DFT results

WCrCN (R3m, No. 160) | WC | total magnetic moment per atom 0.25 μB/atom
TiZr2N (P63/mmc, No. 194) | DFT-r2SCAN | DOS within ~0.2 eV of E_F 0.730 states/eV per atom
TiSn3S5Se3 (P3m1) | PET-OMAD-S+D3(BJ) (machine-learned potential) | bulk elastic modulus 46 GPa
InGaS2 (R3m) | PET-OMat-S+D3(BJ) (machine-learned potential) | lowest zone-centre optic mode frequency (negative when imaginary) 43.95 cm^-1